Crystal	Space group	Functional	Energy of formation [eV per atom]
rhombohedral Al2Ga3P2Sb3	R3m, #160	r²SCAN	-0.35